crystal, system, theory, remark, result
"EtNH2 adsorbed on fluorinated monoclinic HfO2(-111), with 18.3 F per nm²", "coverage 0.76 per nm², intact", RPBE-D3//r2SCAN+rVV10, "not checked against measurements; the surface is metastable, as it has a lower form; a bond of the surface opens", E_ads (negative for stable adsorption) -1.36 eV
Al/Rh-terminated RhAl(110) with adsorbed CH3N(CH)CH3, -, r2SCAN+rVV10//rev-vdW-DF2, the same calculation in rev-vdW-DF2 missed its lab check, "ΔEf (vs. CH4(g), NH3(g), H2(g)) 3.03 eV"
Gd-doped polar orthorhombic ZrO2 (Pca2₁) with Gd on 6.25% of cation sites and charge-compensating vacancies on 1.56% of O sites, "(111) film at +1% biaxial strain, one quasi-random Zr30Gd2O63 cell, single domain, axis 1 the long one and 3 along the polarization as counted from fluorite", LDA, not checked against measurements, "out-of-plane d33,f of a substrate-clamped film 2.51 pm/V"
amorphous ternary oxide containing indium and gallium in a mole ratio of 1 to 5, "Ga atom (bonded to 6 O at 1.85 to 2.31 Å), defect-free, quenched sample 2", HSE06 on r2SCAN geometries, such values missed their lab check; a learned potential made the glass, NQCC C_Q for Ga-71 27.9 MHz
"AlMe3 adsorbed on AlN(10-10), with one F on each top Al and one H on each top N", "coverage 1.08 per nm², intact", ωB97M-V//r2SCAN+rVV10, "not checked against measurements; counts from the monomer, though the vapour can be largely dimers", E_ads (negative for stable adsorption) -0.96 eV
fluorine substituting for oxygen in amorphous gallium zinc oxide with Ga:Zn = 5:1, "at an O site originally bonded to Ga at 1.80 Å, Ga at 1.83 Å, Zn at 2.03 Å", HSE06 (relaxed in HSE06), a learned potential made the glass; not checked against measurements; one site in one model, "O-vacancy filling reaction energy vs. ½F2 (q_empty = 0, q_filled = +1, EF at CBM, favorable below zero) -3.17 eV; O-vacancy filling reaction energy vs. ½F2 (q_empty = +2, q_filled = +1, EF at CBM, favorable below zero) -5.12 eV"
CH3CH2CH3* dissociation to CH3CHCH3* + H* on the TiN(100) surface exposing both N and Ti, -, harmonic transition-state theory on r2SCAN+rVV10//rev-vdW-DF2, the same calculation in rev-vdW-DF2 missed its lab check on barriers, log10 of the rate constant of the forward reaction in s⁻¹ at 200 °C -2.3; log10 of the rate constant of the forward reaction in s⁻¹ at 300 °C 0.2; log10 of the rate constant of the forward reaction in s⁻¹ at 400 °C 1.9; log10 of the backward rate constant in site⁻¹ s⁻¹ at 300 °C and unit coverages 7.0; log10 of the reaction probability per incident gas molecule at 300 °C -11.7
ZB gallium arsenide, "Ga vacancy (VGa), charge -2, spin 1/2, about C3v symmetry, nucleus: Ga with 4 As at 2.45 to 2.46 Å, 6.21 Å from the atom with the most spin, mean of 3 alike", DD-PBE0 on HSE06 geometries, sensitive to the k-mesh, Voronoi atomic spin population ρ 0.008 electrons
reaction Ir(EtCp)(chd)* → Ir(EtCp)* + chd* on Ir(211), "chd: 1,3-cyclohexadiene", RPBE//rev-vdW-DF2, no saddle was found on the path, "barrier along the proposed path, relative to the adsorbed reactant 0.61 eV; maximum energy along the proposed reaction path, relative to the gas-phase reactant -1.30 eV"
Ru(0001) (clean surface), "reaction HfCl4 → HfCl3* + Cl* at a full inhibitor layer of butanoic acid (bound by nPrCOOH → C4H7O2* + ½ H2; 6.3 per nm²), less one molecule per cell,, 1.57 nm² cell, gas at 10 Pa", transition-state theory on optB88-vdW//r2SCAN+rVV10, "not checked against measurements; from a constrained structure, not a true saddle; the inhibitors move aside, over an unknown barrier; the top may be a constrained point on the way into the layer; with estimated vibrations", "Arrhenius activation energy for reaction from the adsorbed state (250 °C) 0.87 eV; log10 of the first-order rate constant for reaction of the adsorbed species, in s⁻¹, at 250 °C 3.6; log10 of the reaction probability at 250 °C -9.5"
reaction Si2H6* → 2 SiH3* on Ni/Si-terminated NiSi(111) precovered with 2.6 Si per nm², 1.16 nm² cell, harmonic transition-state theory on optB88-vdW//rev-vdW-DF2, the same calculation in rev-vdW-DF2 missed its lab check on clean surfaces' barriers, log10 of the rate constant of the forward reaction in s⁻¹ at 200 °C 1.6; log10 of the rate constant of the forward reaction in s⁻¹ at 300 °C 3.1; log10 of the rate constant of the forward reaction in s⁻¹ at 400 °C 4.1; log10 of the backward rate constant in site⁻¹ s⁻¹ at 300 °C and unit coverages -4.9; log10 of the reaction probability per incident gas molecule at 300 °C -8.1
solid Zr(C7H7)(C5H5) (C7H7 has SMILES C1=CC=C[CH-]C=C1), "molecular crystal, space group Pnma, 4 formula units per primitive cell", PBE0-D4//rev-vdW-DF2, "the same calculation in rev-vdW-DF2 missed its lab check on differences between like compounds; melting and decomposition are ignored; this method overstates metal-organics' vapor pressures, on average over tenfold; a very soft mode may overstate the entropy and pressure", decadic logarithm of the saturation pressure p_sat in Pa at 25 °C 0.1; decadic logarithm of the saturation pressure p_sat in Pa at 75 °C 2.3; decadic logarithm of the saturation pressure p_sat in Pa at 125 °C 3.9; decadic logarithm of the saturation pressure p_sat in Pa at 175 °C 5.1; temperature at which the vapour pressure of the solid reaches 1 Torr 344 K